First-principles data

With RPBE on rescaled r²SCAN geometries, we obtain for cleavage through a sheet of Nb on Rh sites in the (111) plane of Rh (space group Fm-3m) (4.0 Nb per nm² or 1 per 4 primitive cells of the plane, neutral cell, cut between atomic planes 2.19 Å apart) (remark: not checked against measurements; may be of another magnetic state) a change in work of separation per Nb solute atom vs. the undoped crystal, without surface relaxation of 0.51 eV, a critical stress σc for rigid cleavage, estimated at the r²SCAN peak-stress opening of 30.6 GPa and a relative change in maximum cleavage stress with respect to the pristine crystal, estimated at the separation where the r²SCAN traction peaks of 2.8 %.